Calculated properties

Ba3Al2Sb4 (C2/c, No. 15), temperature: 300 by Boltzmann equation in r²SCAN → isotropic average of the lattice thermal conductivity tensor at 300 K (Boltzmann transport, r2SCAN meta-GGA) 0.85 W/mK, smallest principal value of the lattice thermal conductivity tensor at 300 K from the Boltzmann transport equation with r²SCAN 0.70 W/mK, κ_ph anisotropy ratio (max/min, 300 K, r2SCAN-BTE) 1.43, mean fractional phonon linewidth at T = 300 K from r²SCAN Boltzmann transport calculations 2.18 %, Wigner coherence term as a fraction of the total lattice thermal conductivity at 300 K (r2SCAN, Boltzmann transport) 15.70 %
CuMgHg2GaTe5 (C2221, No. 20), temperature: 300 by Boltzmann equation in r²SCAN+rVV10 → isotropic average of the lattice thermal conductivity tensor at 300 K (Boltzmann transport, r2SCAN meta-GGA) 0.77 W/mK, smallest principal value of the lattice thermal conductivity tensor at 300 K from the Boltzmann transport equation with r²SCAN 0.55 W/mK, κ_ph anisotropy ratio (max/min, 300 K, r2SCAN-BTE) 1.72, mean fractional phonon linewidth ⟨Γ/ω⟩ at T = 300 K from vdW-corrected r²SCAN 3.7 %, Wigner coherence term as a fraction of the total lattice thermal conductivity at 300 K (r2SCAN, Boltzmann transport) 14.96 %